La₃CuAl₃Si₂ in P31m, #157, substitutional Ga impurity at the Si site, site fraction 1/6 | r2SCAN+SOC | DOS within ~0.4 eV of EF 0.453 states/eV per atom